Formula, Symmetry, System, Theory, Result
CsRb2IrO4, "I-4m2, tetragonal", "S_O center, 1 in 16", HISS, calculated widest gap in the density of states around EF 2.093 eV; calculated occupied-unoccupied gap 2.093 eV; total magnetic moment per cell 8 Bohr magnetons; highest spin moment of any atom 0.843 Bohr magnetons
K5H4F, "Immm, orthorhombic", "(100) surface plane, 7.8 Å film", PET-MAD-S 1.6 (machine-learned potential), surface energy 0.37 J m⁻²
BaLiCuAs2, P4/nmm, -, r²SCAN, density of electronic states g(E) within roughly 0.4 eV on either side of the Fermi level 0.381 states/eV per atom
MnSnS3, "P21/m, monoclinic", -, HSE, total magnetic moment per atom 0.96 μB per atom
ZrNi4In, "F-43m, cubic", "Ga_In center, 1 in 4", HSE, density of electronic states g(E) within roughly 0.4 eV on either side of the Fermi level 0.582 states/eV per atom
CsBr, "P63/mmc, hexagonal", -, r²SCAN, atomic volume 48.5 Å3/atom
MnNi3Ga2, "P-3m1, trigonal", "(10-10) surface plane, 14.0 Å film", GGA-PBEsol, surface energy 1.94 J m⁻²
Pd5NiGeSi2, Amm2, "(010) surface, 22.5 Å film", r²SCAN, work function φ 4.64 eV